Calculated properties

When the Ba-Co-Zn-Ga compound BaCoZn2Ga in P4/mmm is calculated with DFT-r2SCAN, the closest Co–Ga contact distance is 2.30 angstrom, the closest Co–Zn contact distance is 2.39 angstrom and the closest Ba–Zn contact distance is 3.32 angstrom.